Calculated properties

RPBE//r2SCAN+rVV10 predicts that the reaction Zn* + 2 F* + 2 CH3CN(g) → Zn vacancy + ZnF2(CH3CN)2(g) at a top Zn atom (originally bonded to 5 F) on (110) facet of ZnF2 (1.65 nm² cell) (remark: not checked against measurements) has an overall reaction energy per removed atom of 1.33 eV.